DFT results

- Sr2RuInO6 [Fm-3m], cell parameters taken from Sr2RuAlO6: SCAN+rVV10 largest atomic spin magnetic moment 2.006 Bohr magnetons